{"compound": "rhombohedral KLaNBr", "space_group": "R3m", "system": "+1.6% equibiaxial strain in (11-20), other strain components zero", "method": "rVV10", "calculated smallest valence-to-conduction band gap at the same k-point [eV]": 2.454}
{"compound": "monoclinic LaCoSb3", "space_group": "C2/m", "method": "DFT-PBEsol", "mean atomic volume [Å³ per atom]": 24.3}
{"compound": "cubic CsAu", "space_group": "Pm-3m", "system": "ε_[111] = -0.75%, uniaxial", "method": "DFT (LDA)", "calculated smallest valence-to-conduction band gap at the same k-point [eV]": 1.018}
{"compound": "In2TeSe", "system": "nanosheet", "method": "DFT (LDA)", "calculated bandgap energy [eV]": 1.01}